compound & case & theory & remark & onset of the O K-edge absorption (where the cross-section reaches 0.25 Mb) [eV] & centroid of the O K-edge absorption (over 528 to 548 eV) [eV] & peak energy of the O K-edge absorption (1st of 2 peaks) [eV] & peak energy of the O K-edge absorption (2nd of 2 peaks) [eV] \\
\hline
amorphous InGaZnO4 (cooled at 3 K/ps) & O atom (neighbours Ga at 1.89 Å (which has 5 O), Ga at 2.04 Å (5 O), Zn at 2.10 Å (4 O), In at 2.23 Å (6 O)), defect-free, quenched sample 3, 1 eV broadening, energy scale calibrated to ZnO's measured peak & r2SCAN with a full core hole & such values missed their lab check; a learned potential made the glass & 532.41 & 538.63 & 534.0 & 537.6 \\